DFT results

Compound  Space group  Method  Remark  Result
inverse spinel CoFe2O4  Imma  r2SCAN0  in the model cell's axes, which needn't be the real crystal's  second-order elastic constant C11 340 GPa; second-order elastic constant C12 130 GPa; second-order elastic constant C13 164 GPa; second-order elastic constant C33 292 GPa; second-order elastic constant C44 91.1 GPa; second-order elastic constant C66 60.7 GPa
Cl4CuRb2  Cmce  revPBE  -  Cu spin magnetic moment m_s 0.52 Bohr magnetons